DFT results

- palladium dioxide (P-3m1), temperature: 300, bands: hse06, carriers: holes, doping: 20: AMSET (r²SCAN's bands fitted to HSE06's, without spin-orbit coupling) Seebeck coefficient with 10²⁰ holes per cm³ at 300 K by AMSET 351 μV/K, peak thermoelectric power factor (PF) for holes calculated with AMSET at room temperature 39.4 μW/(cm K²), (S²σ)_max for hole doping along the highest-PF axis (AMSET, T = 300 K) 47.0 μW/(cm K²), best-to-worst-axis S²σ ratio at room temperature from AMSET, at the hole concentration that maximises the best-axis S²σ 1.9, peak p-type ZT at room temperature with an assumed lattice thermal conductivity 0.78